Calculated properties

Q: What does r²SCAN give for irarsite (IrAsS) (P213)?
A: The V_zz(Ir) is -5.72 ×10²¹ V/m², the Ir quadrupolar asymmetry parameter η_Q is 0.00, the size of the Ir NMR quadrupolar coupling C_Q is 113 MHz and the position of the highest-frequency peak in the iridium NQR spectrum is 56.4 MHz.

Task: estimate the r²SCAN result for ScAuAl4Ge2 (R-3m, #166).
Answer: V_zz(Au) 8.73 ×10²¹ V/m² and Au quadrupolar asymmetry parameter η_Q 0.00

Task: estimate the r2SCAN+rVV10 result for Sb(0001) on SrO-ended SrTiO3(001) (cubic perovskite structure) (remark: this method failed a lab check: a work of adhesion's change between two substrates).
Answer: Young contact angle θ_Y 86 deg

Q: What does r²SCAN give for 197Au Mössbauer spectroscopy of Y2Ni4AuGe3 (P-4m2, #115)?
A: The gold quadrupole splitting Δ is 0.03 mm/s, the V_zz(Au) is 0.29 ×10²¹ V/m² and the Au quadrupolar asymmetry parameter η_Q is 0.00.

Task: estimate the r²SCAN result for the amorphous Al0.8Er0.2O1.5–Si interface (remark: a learned potential made the glass; this method failed its lab check).
Answer: dielectric layer mass density 4.313 g/cm³ and electronic dielectric constant of the gate insulator 2.882

Q: What does r²SCAN give for Cr3MnAl2 (P4mm, #99)?
A: The Young modulus is 211 GPa, the transverse contraction ratio is 0.13 and the elastic anisotropy (universal index) is 0.82.

Task: estimate the r2SCAN+rVV10 result for BaAu2AlSe4 (I222, #23).
Answer: V_zz(Au) -21.8 ×10²¹ V/m² and Au quadrupolar asymmetry parameter η_Q 0.12

Task: estimate the r²SCAN result for SrY2Ir2 (I4/mmm).
Answer: V_zz(Ir) -12.3 ×10²¹ V/m², Ir quadrupolar asymmetry parameter η_Q 0.00, size of the Ir NMR quadrupolar coupling C_Q 242 MHz and position of the highest-frequency peak in the iridium NQR spectrum 121 MHz

Q: What does r2SCAN + SOC give for VCo6Si (P4/mmm, #123)?
A: The magnetocrystalline anisotropy constant is 0.28 MJ/m³, the magnetocrystalline anisotropy (MCA) is 0.022 meV per magnetic atom, the magnetocrystalline anisotropy field μ₀H_A is 0.76 T, the magnetic hardness parameter is 0.65 and the theoretical (BH)_max is 167 kJ/m³.

Q: What does HSE06 + SOC give for Tl2ZrS3 (P2_1/m, #11)?
A: The undoped Seebeck coefficient at 600 K is 267 μV K⁻¹.

Q: What does r²SCAN give for Y2NiIr (P2_1/m, #11)?
A: The V_zz(Ir) is 15.1 ×10²¹ V/m² and the Ir quadrupolar asymmetry parameter η_Q is 0.47.

Task: estimate the r2SCAN with HSE06 band edges result for the interface between Os and InAlAs2 (001) (remark: this method failed a lab check: a barrier's change between two contacts on one III–V crystal; this method failed a lab check: a barrier's change between two nitrides or other such compounds on Si or Ge).
Answer: n-type SBH 0.61 eV and p-type SBH 0.75 eV

Q: What does r2SCAN+rVV10 give for nickel perchlorate (R-3, #148) (at 300 kelvin)?
A: The median group velocity v_g of the heat carriers in the direction of maximum thermal conductivity is 2.2 km s⁻¹ and the median τ of heat-carrying phonons along the κ_max direction is 4.2 ps.

Task: estimate the HSE06 result for the Mg–vacancy complex (Mg(Al)–V(O)) in rhombohedral perovskite lanthanum aluminate (remark: a level of Mg_Al–v_O may be missing).
Answer: pairing energy (energy cost of separating the pair) for Mg(Al)^0 + V(O)^2+ → (Mg(Al)–V(O))^2+ 0.28 eV, pairing energy (energy cost of separating the pair) for Mg(Al)^1- + V(O)^2+ → (Mg(Al)–V(O))^1+ 0.44 eV, pairing energy (energy cost of separating the pair) for Mg(Al)^1- + V(O)^1+ → (Mg(Al)–V(O))^0 0.32 eV and pairing energy (energy cost of separating the pair) for Mg(Al)^1- + V(O)^0 → (Mg(Al)–V(O))^1- 0.11 eV

Q: What does r²SCAN give for K3Au2 (Immm, #71)?
A: The V_zz(Au) is -11.1 ×10²¹ V/m², the Au quadrupolar asymmetry parameter η_Q is 0.66, the size of the Au NMR quadrupolar coupling C_Q is 146 MHz and the position of the highest-frequency peak in the gold NQR spectrum is 78.3 MHz.

Q: What does r2SCAN + SOC give for electrons in GaAl4P5 (Imm2)?
A: The (PF/τ)_max (900 K, abs(S) ≥ 100 μV/K) is 48 ×10¹⁰ W/(m K² s).